Calculated properties

Within hybrid DFT (HSE06), ScAgCuZn (space group F4̄3m, cubic) is found to have a lowest optical phonon at the zone centre (negative if imaginary) of 95.42 cm⁻¹.
Within DFT (PBEsol), InGa₃N₄ (space group P4̄3m, cubic) (uniaxially strained by +2% along [110]) is found to have a volume of 12.4 Å³/atom.
Cs₂H₂FCl₃ (space group Fmm2, orthorhombic) was studied in optB88-vdW, where its formation energy equals -1.91 eV/atom.
Within r²SCAN+D3(BJ), FrNa2AsSe4 (space group I-42m) is found to have a formation energy of -0.87 eV/atom.
BaScAgTeSe2 (space group Cmc21) was studied in DFT (r2SCAN), where its mean electronic relative permittivity equals 7.863 and its long-wavelength refractive index (mean over directions) equals 2.804.
Mg₆TiO₈ (space group Fm3̄m, cubic) was studied in LDA+U, where its volume equals 9.7 Å³/atom.
Within optB88-vdW, LaIn₂ (space group Fd3̄m, cubic) is found to have a formation energy of -0.46 eV/atom.
Within hybrid DFT (HSE06), TaTi₃Mo₄ (space group Pmm2, orthorhombic) (in the TaW₃Mo₄ lattice) is found to have a density of states within about 0.2 eV of the Fermi level of 0.824 states/eV per atom.
Zr₂S₃Se (space group P3̄m1, trigonal) was studied in r²SCAN+D3(BJ), where its density equals 4.212 g/cm³, its mean distance to the nearest neighbour equals 2.584 Å, its lattice constant a equals 7.394 Å, its lattice constant c equals 5.955 Å and its mean distance from the Zr site to its 6 nearest neighbours equals 2.594 Å.
Within r²SCAN-L, ε-Ti2N (space group P42/mnm) (-0.75% uniaxial strain along [110]) is found to have a density of states within about 0.2 eV of the Fermi level of 0.488 states/eV per atom, an energy relative to the unstrained cell of 0.905 meV/atom and a uniaxial stress, positive in tension of -2.840 GPa.
Within DFT (r2SCAN), FrCsAg₂Te₂ (space group P3̄m1, trigonal) is found to have an electron effective mass of 0.11 m_e.
Within PET-OMat-S (machine-learned potential), MgCuAgSiSe₄ (space group I4̄, tetragonal) is found to have a volume of 24.1 Å³/atom.